DFT results

1. Pd4Cu5 in I4/mmm, (110) surface, 22.6 Å film: BEEF-vdW density of states N(E) averaged over approximately E_F ± 0.2 eV 0.502 states/eV per atom
2. PdNi3GeSi in P3m1, #156, (11-20) surface, 5.9 Å thick layer: AM05 density of states N(E) averaged over approximately E_F ± 0.2 eV 0.679 states/eV per atom
3. Y4Ag2ZnAl in R-3m, #166, (10-10) surface, 7.3 Å thick layer: r2SCAN work function φ 3.28 eV
4. Ga4N3P in R3m, (11-20) surface, 5.0 Å film: BEEF-vdW E_vac − E_CBM 4.62 eV